We ran r²SCAN on PBEsol geometries on randomly located oxygen interstitial defects (O_i) in Si2Ti in Cmcm, #63 (6.1 per 100 lattice sites, begun on the site that a later DFT search found) and found that its change in energy per interstitial (if begun instead on the site that a learned potential chose) is 0.13 eV.